| compound | case | method | remark | result |
|---|---|---|---|---|
| amorphous mixed oxide of indium, gallium and zinc in the atomic proportions 2:2:1 | H atom (of a hydroxyl; nearest O at 0.991 and 1.85 Å; its O has Ga at 1.88 Å (which has 4 O), Ga at 1.96 Å (4 O)) at interstitial H (charge +1; as a hydroxyl; nearest metals Ga at 2.4 Å, Ga at 2.4 Å, In at 2.9 Å, In at 3.1 Å and Ga at 3.1 Å) | HSE06 on r2SCAN geometries | such values missed their lab check, which had only other elements; a learned potential made the glass | quadrupole coupling C_Q of ²H 0.218 MHz; field-gradient asymmetry η 0.10 |
| surface reaction B2* → 2 B* over the Si-terminated (111) plane of NiSi2 | - | rev-vdW-DF2 | not checked against measurements | reaction energy (each species adsorbed separately) 1.11 eV |
| NaTl-type LiZn | - | RPBE | not checked against measurements | squared Drude plasma energy 56.6 eV² |
| H_i in a-In-Ga-Zn-O (In:Ga:Zn = 3:1:2) | - | HSE06 (relaxed in HSE06) | a learned potential made the glass; not checked against measurements; only 8 of 28 sites gave a value; in r2SCAN it would probably ionise first at some sites; a larger cell would probably lower r2SCAN's barrier at most sites | standard deviation over sites of the lowest single-hop barrier (charge -1, from H on metal to a hydroxyl) 0.46 eV |
| gas-phase dissociative ionization e⁻ + IrMeF3 → IrF3 + CH3⁺ + 2 e⁻ | - | r2SCAN-D4//ωB97X-D3(BJ) | not checked against measurements; a ground state's spin is unsure | thermochemical threshold energy at 0 K 12.46 eV |
| Ag in place of one Sc atom 2.6 Å below the Al/Sc-terminated Al3Sc(111) surface | - | RPBE on rescaled rev-vdW-DF2 geometries | the same calculation in rev-vdW-DF2 missed its lab check on pure metals | substitution energy (Ag taken from solid Ag, Sc returned to solid Sc) 1.96 eV; segregation energy (from the like site 4.9 Å deep, negative if this site is favored) -0.58 eV |
| CoCp(CO)2 adsorbed on bare NiSi(010), in the setting Pnma, whose b is the shortest axis | coverage 0.89 per nm², intact | rev-vdW-DF2 | may include a relaxation of the slab itself; partly dissociated, with a bond stretched by over 18%; the thin slab distorts; the surface is metastable, as it has a lower form; a bond of the surface opens | shortest bond from adsorbate Co to surface Si 2.25 Å |
| gaseous IrH3⁺ | doublet, cation of: iridium trihydride | ωB97X-D3(BJ) | - | Ir-H distance (center to ligand) 1.534 Å; smallest H-Ir-H angle 65 degrees; largest H-Ir-H angle 100 degrees |
| SiO2 layer on the (001) surface of silicon | added N atom (bonded to 2 H at 1.01 Å and 1 Si at 1.72 Å; 0.6 Å into the amorphous SiO2 from the interface) at a Si dangling bond (backed by three Si, a model of the Pb1 centre) with added NH2 (charge 0; 0.6 Å into the amorphous SiO2 from the interface) in a stack | HSE06 ΔSCF | atoms' shifts narrowly missed their lab check; one small model of the interface | core-level N 1s binding energy (from the valence band maximum of Si, calibrated to one measured line) 397.41 eV |
| short-circuited TiN(111)/Al0.67Sc0.33N(0001)/TiN(111) capacitor with a wurtzite film and Ti-terminated electrodes | 8 cation planes thick, ordered alloy with zigzag chains of the rarer cation, rock-salt TiN strained to fit the film, abrupt single-domain model, with 1 N added for each outermost cation at its top interface, polarized toward the top interface | r2SCAN+rVV10 | not checked against measurements; the electrode is strained by up to 5.6% | out-of-plane polarization in the film's middle as a share of the bulk's 107 % |
| a-InGaZnO4 (cooled at 270 K/ps) with interstitial H | 168-atom sample no. 6 | DD-PBE0 | a learned potential made the glass; not checked against measurements | transition level below conduction band (+1/-1, between each charge's most stable site, counting only the hydride at -1) -0.59 eV; transition level below conduction band (+1/-1, between each charge's most stable site) -0.03 eV |
| an O vacancy holding one H in amorphous In-Sn-Zn oxide (In:Sn:Zn = 3:1:2) | mean over sites | HISS | a learned potential made the glass; not checked against measurements | reaction energy per H of filling the vacancy from H2 gas (negative if favourable) (charge 0 when empty and +1 when filled, Fermi level at the conduction band minimum) -0.47 eV; reaction energy per H of filling the vacancy from H2 gas (negative if favourable) (charge +2 when empty and +1 when filled, Fermi level at the conduction band minimum) -0.47 eV |
| gaseous IrCp | name: (cyclopentadienyl)iridium | ωB97M-V//ωB97X-D3(BJ) | - | change in the cation's energy on relaxing from the neutral's geometry -0.23 eV; change in the anion's energy on relaxing from the neutral's geometry -0.12 eV |
| non-crystalline SiO2 with 4.1 surface OH groups per square nanometer | reaction O-H* + HfCpCl3 → O-Hf(C5H5)Cl2* + HCl (HfCpCl3 = trichloro(cyclopentadienyl)hafnium), 1.45 nm² cell, gas at 10 Pa | transition-state theory on HSE06-D3(BJ)//r2SCAN+rVV10 | not checked against measurements; one patch of a glass that a learned potential made; the slab has a lower form | Arrhenius activation energy of desorption of the gaseous product (250 °C) 0.28 eV; log10 of the rate constant of desorption of the gaseous product in s⁻¹ (250 °C) 11.7 |
| amorphous HfO2 with 6.7 OH per nm² | reaction HfCl4 → HfCl3* + Cl* at a full inhibitor layer of aniline (bound by aniline + OH* → C6H6N* + H2O; 4.2 per nm²), 1.19 nm² cell, gas at 10 Pa | transition-state theory on rev-vdW-DF2//r2SCAN+rVV10 | not checked against measurements; an unconfirmed saddle; one patch of a glass that a learned potential made; other bonds change too; with estimated vibrations | log10 of the rate constant of the reaction from the adsorbed state in s⁻¹ (250 °C) -7.4 |
| rupture of the Si–N bond of Si(NHSiH3)2(NH2)-NH2 (a molecular model of silicon nitride) by a water molecule aided by the H2PO4⁻ anion under aqueous conditions | 3 further explicit waters, etchant at 1 mol/L, associative path | LC-ωPBE-D3(BJ)/SMD//B3LYP-D4 | this method missed its lab check; the change with temperature is unreliable; ωB97M-V's Si-N barriers are far below those from measured etch rates | log10 of the Eyring rate per bond in s⁻¹ (80 °C, 1 mol/L of etchant) 4.4; log10 of the Eyring rate per bond in s⁻¹ (160 °C, 1 mol/L of etchant) 5.9 |